* Bi$_{2}$IrVTe$_{6}$ (Pm): r²SCAN+rVV10 density ρ 7.74 g/cc, decomposition energy (negative if stable) 154 meV atom⁻¹, cohesive energy E$_{c}$ 3.48 eV/atom, total density of states (TDOS) at E$_{F}$ 0.08 per eV per atom
* SrMg4O5 (Pmmn): r2SCAN density ρ 3.66 g/cc, decomposition energy (negative if stable) 69 meV atom⁻¹, cohesive energy E$_{c}$ 5.19 eV/atom
* GeSb$_{2}$Se$_{7}$ (P1): r²SCAN+rVV10 density ρ 4.98 g/cc, decomposition energy (negative if stable) 31 meV atom⁻¹, cohesive energy E$_{c}$ 3.06 eV/atom
* Li$_{8}$Mn$_{3}$Ti$_{4}$O$_{15}$ (Cm): r²SCAN+U density ρ 3.76 g/cc, decomposition energy (negative if stable) 44 meV atom⁻¹